First-principles data

| crystal | space group | system | theory | remark | result |
|---|---|---|---|---|---|
| BaTiIrGa | No. 216 | - | GGA-PBEsol | - | atomic volume 19.0 Å³/atom |
| Hf2Ni4ZnGa | No. 164 | -1.6% uniaxial strain along [1-100] | r²SCAN | - | atomic volume 14.0 Å³/atom |
| AgCdPS4 | I-4 | - | TPSS | - | theoretical direct gap E_g,dir 2.660 eV |
| C4H10Se | No. 4 | at 1 GPa | optB88-vdW | - | m_h* (harmonic average over directions) 4.518 mₑ |
| C14H14N4O4 | No. 2 | at 4 GPa | PET-MAD-S 1.6+D3(BJ) (machine-learned potential) | without LO-TO splitting | maximum zone-center phonon frequency (no LO-TO splitting) 3261 cm⁻¹ |
| Ba2Ca2Cd2AsPBi2 | Cm | - | MACE-MPA-0+D3(BJ) (machine-learned potential) | - | heat of formation -0.85 eV atom⁻¹ |
| CoPd2IrGe8 | No. 5 | - | LAK | - | electronic density of states near the Fermi level (within about 0.4 eV) 0.278 states/eV per atom |
| Hf3Ru2Ni | No. 139 | I4/mmm order with 56% unlike pairs | GGA-PBEsol | - | heat of formation -0.62 eV atom⁻¹ |
| SrVF6 | No. 166 | spins alternating (10-11) planes | HSE06 | - | theoretical band-gap energy 3.37 eV |
| ordered In0.25Al0.75P | No. 38 | on the lattice of GaAl3P4 | RS-DDH | - | theoretical band-gap energy 1.92 eV |
| Li3MgCr2Pd18 | No. 107 | - | SevenNet-0 (machine-learned potential) | not the ground state | heat of formation -0.28 eV atom⁻¹ |
| ScTe4 | No. 124 | - | MACE-MPA-0 (machine-learned potential) | - | atomic volume 33.1 Å³/atom |